First-principles data

Q: What does DFT (LDA) give for ScInAl2N4 (P3m1, No. 156)?
A: The conduction-band effective mass is 0.29 m₀.

Q: What does r²SCAN+rVV10 give for C3H3BrN2S3 (P21/m) (remark: doubtful)?
A: The conduction-band effective mass is 3.41 m₀.

Q: What does AM05 give for sodium aluminum tungstate (P-3m1, No. 164) (remark: doubtful)?
A: The conduction-band effective mass is 2.47 m₀.

Task: estimate the DFT-PBEsol result for HgZn6Se7 (R3m, No. 160) (remark: doubtful: the gap is so narrow that the bands may be inverted).
Answer: conduction-band effective mass 0.06 m₀

Q: What does DFT-HSE06 give for Rb2PdH6 (Fm-3m, No. 225) (+1% biaxial strain parallel to (001), zero out-of-plane strain) (remark: doubtful)?
A: The conduction-band effective mass is 0.68 m₀.

Task: estimate the DFT-HSE06 result for Cs2CdZnF6 (Fm-3m, No. 225).
Answer: conduction-band effective mass 0.43 m₀

Q: What does DFT-r2SCAN give for CsZn2I5 (C2, No. 5)?
A: The conduction-band effective mass is 0.40 m₀.

Q: What does DFT-PBEsol give for calcium thioaluminate (I422, No. 97)?
A: The conduction-band effective mass is 0.48 m₀.